{"compound": "amorphous SiO2 with 4.1 OH/nm²", "system": "MoO2Cl2 adsorbed on a full inhibitor layer of (dimethylamino)trimethylsilane (bound by SiMe3(NMe2) + H* → SiC3H9* + C2H7N; 2.8 per nm²), less one molecule per cell,, 1.45 nm² slab cell, gas phase at 10 Pa", "method": "transition-state theory on ωB97M-V//r2SCAN+rVV10", "remark": "not checked against measurements; one patch of a glass that a learned potential made; the slab has a lower form; with estimated vibrations", "log10 of the equilibrium fractional coverage by the intact molecule at 400 °C, ignoring reactions": -9.3}
{"compound": "bare Mo(110)", "system": "MoO2Cl2 adsorbed on a full inhibitor layer of 1,2,4-triazole (bound by triazole → C2H3N3*; 2.6 per nm²), less one molecule per cell,, 1.54 nm² cell, gas at 10 Pa", "method": "transition-state theory on rev-vdW-DF2//r2SCAN+rVV10", "remark": "not checked against measurements; with estimated vibrations", "log10 of the equilibrium fractional coverage by the intact molecule at 400 °C, ignoring reactions": 0.0}